DFT results

Ni2LaB2C (100) surface (I4/mmm), 7.6-Å-thick slab by r²SCAN+rVV10 -> work function 3.8 eV
AlInN2 (Cm) by SevenNet-l3i5+D3(BJ) (machine-learned potential) -> volume 13 Å³ per atom
WZrN2 (P-6m2), neutral vacancy on the nitrogen sublattice (V_N) (next to 2 W and 3 Zr), 32-site supercell by DFT (PBEsol) -> density of states within about 0.4 eV of the Fermi level 0.375 states/eV per atom
Al2InScN4 (I-4), lead incorporated on the indium sublattice (Pb_In), -1% biaxial strain in the (001) plane, 1/4 doping by DFT (PBE) (remark: doubtful: it includes the strain energy of another functional's geometry) -> substitution energy 2.4 eV
rutile SnO2 (100) surface, 7.2-Å-thick slab by DFT (PBEsol) -> mean distance to the nearest neighbour 2.029 Å, distance between the film's outermost nuclei 6.884 Å, shortest distance between two atoms 2.010 Å
AlGa4PAs4 (I-4m2) by PBE+D3 -> volume 23 Å³ per atom
RbLaS2 (R-3m), neutral La-on-Rb antisite, under -2% of biaxial strain in the (0001) plane, 28-atom cell, from the pure elements by DFT (PBE) -> defect formation energy 0.5 eV
Nb2AsP (010) surface (Imm2), 6.8-Å-thick slab by DFT (PBE) (remark: doubtful: it includes the strain energy of another functional's geometry) -> surface energy 2.4 J/m²